{"compound": "tetragonal Ru2Ge3", "method": "r²SCAN", "remark": "has imaginary modes; without LO-TO splitting", "maximum zone-center phonon frequency (no LO-TO splitting) [cm-1]": 323}
{"compound": "Ga2Ca3P4", "space_group": "#58", "system": "at T = 600 K", "method": "r²SCAN", "phonon frequency below which 50% of the heat is carried for a grain size of 100 nm [cm-1]": 67, "phonon frequency below which 90% of the heat is carried for a grain size of 100 nm [cm-1]": 190}
{"compound": "Zn2GeSiAs4", "space_group": "I-4", "system": "electrons", "method": "r²SCAN+SOC", "remark": "The undoped crystal's own electrons and holes change the coefficient by 10 μV/K or more up to 10¹⁸ per cm³ at 900 K, and the second set's often at heavier doping and lower temperature too. Those values hang on the gap, and on giving electrons and holes the same relaxation time. r2SCAN usually makes a gap too narrow. HSE06 gives these bands a gap of 1.34 eV", "Seebeck coefficient at room temperature and a carrier concentration of 1e+18 cm⁻³ [μV K⁻¹]": -349, "Seebeck coefficient at room temperature and a carrier concentration of 1e+19 cm⁻³ [μV K⁻¹]": -169, "Seebeck coefficient at room temperature and a carrier concentration of 1e+20 cm⁻³ [μV K⁻¹]": -67, "Seebeck coefficient at room temperature and a carrier concentration of 1e+21 cm⁻³ [μV K⁻¹]": -35}
{"compound": "IrBa3LiO6", "space_group": "#15", "method": "r²SCAN", "mean phonon frequency ⟨ω⟩ for Li atoms [cm-1]": 257, "mean phonon frequency ⟨ω⟩ for Ba atoms [cm-1]": 110, "mean phonon frequency ⟨ω⟩ for Ir atoms [cm-1]": 187, "mean phonon frequency ⟨ω⟩ for O atoms [cm-1]": 366}
{"compound": "IrCuCaO5", "space_group": "#1", "method": "r²SCAN", "remark": "may be too low, without LO-TO splitting", "max. phonon frequency [cm-1]": 729}
{"compound": "Ca2NI", "space_group": "#194", "method": "r²SCAN", "mean phonon frequency ⟨ω⟩ for Ca atoms [cm-1]": 191, "mean phonon frequency ⟨ω⟩ for N atoms [cm-1]": 331, "mean phonon frequency ⟨ω⟩ for I atoms [cm-1]": 90}
{"compound": "CdAg2GeS4", "space_group": "#121", "method": "r²SCAN", "mean phonon frequency ⟨ω⟩ for Ag atoms [cm-1]": 67, "mean phonon frequency ⟨ω⟩ for Cd atoms [cm-1]": 92, "mean phonon frequency ⟨ω⟩ for Ge atoms [cm-1]": 203, "mean phonon frequency ⟨ω⟩ for S atoms [cm-1]": 252}
{"compound": "barium pyrovanadate", "space_group": "#2", "method": "r²SCAN", "max. phonon frequency [cm-1]": 974, "maximum ωLO(Γ) [cm-1]": 974, "average phonon wavenumber [cm-1]": 352, "Debye temperature from the mean phonon frequency [K]": 676, "widest phononic band gap [cm-1]": 53, "phonon zero-point energy EZP [meV atom⁻¹]": 65.5}